Calculated properties

Calculations on Zr<sub>2</sub>PdSi<sub>2</sub> [Immm] (+3% uniaxial deformation along [010]) with r²SCAN yield an electronic DOS in a window of about ±0.2 eV centered on the Fermi energy of 0.563 states/eV per atom, an energy relative to the unstrained structure of 9.565 meV atom⁻¹ and a uniaxial stress (tension positive) of 5.936 GPa.
With r²SCAN, we obtain for Co<sub>3</sub>In<sub>2</sub>B<sub>2</sub> [Cmmm] (remark: doubtful) a G<sub>VRH</sub> of 57.44 GPa, a Young's modulus (Voigt–Reuss–Hill average) of 152.0 GPa, a VRH Poisson's ratio of 0.323, a longitudinal sound speed in the polycrystalline material of 5.074 km s⁻¹, an aggregate shear-wave velocity V<sub>S</sub> of 2.593 km s⁻¹ and a Debye characteristic temperature from elastic data of 379.0 K.
Calculations on Nb<sub>2</sub>CSe<sub>2</sub> [P-3m1] with HSE06+D3(BJ) yield a calculated energy gap of 0.0 eV.
With r²SCAN, we obtain for WMg<sub>6</sub> [Fm-3m] an atomic volume of 22 A^3/atom.
Calculations on CaCuAsF [P4/nmm] with PBEsol yield a compression modulus of 74 GPa.
With LDA+SOC, we obtain for krypton [P6<sub>3</sub>/mmc] a calculated smallest direct gap of 6.563 eV. In the lab, Kr (solid, Fm-3m) shows a band gap of 11.7 eV (20 K, optical absorption).
With rVV10, we obtain for C4H10Se [P21] (at 4 GPa) a lattice parameter a of 4.939 Å, a cell parameter along the b axis of 4.691 Å, a unit-cell edge length c of 9.973 Å, a density of 1.996 g/cm3, an average nearest-neighbour interatomic distance of 1.148 Å and a minimum first-shell distance around Se of 1.490 Å.
Calculations on B2 lanthanum antimonide with r²SCAN yield a density of 6.908 g/cm3, an average nearest-neighbour interatomic distance of 3.440 Å, a lattice parameter a of 3.972 Å and an avg. NN distance at the Sb site (8 neighbors) of 3.440 Å.
Calculations on Al<sub>4</sub>NP<sub>2</sub>Sb [Pmm2] with PET-MAD-S 1.6 (machine-learned potential) (remark: without LO-TO splitting) yield a top zone-centre optical mode of 522 cm-1.
Calculations on AuNCO [Pm] with r2SCAN+rVV10 yield a calculated smallest direct gap of 0.735 eV.
With MACE-MPA-0 (machine-learned potential), we obtain for RhCu5 [P-3m1] a formation energy from the elements of 0.0 eV atom⁻¹.
Calculations on Ca2Fe2N3 [C2/m] with PET-OMat-S (machine-learned potential) (remark: without LO-TO splitting) yield a top zone-centre optical mode of 709 cm-1.